Simulation summary

Y (P63/mmc), cleavage on the (10-10) plane; r2SCAN (remark: this method missed its lab check; a lower, probably false magnetic state was set aside; leaves out plastic flow and lattice trapping); Griffith mode-I fracture toughness (lowest over the crack front's directions) 0.372 MPa m^0.5; Griffith mode-I fracture toughness (highest over the crack front's directions) 0.375 MPa m^0.5
TiSi2 (P6222), cleavage on the (0001) plane, C40 structure; r2SCAN (remark: this method missed its lab check; leaves out plastic flow and lattice trapping); Griffith mode-I fracture toughness 1.12 MPa m^0.5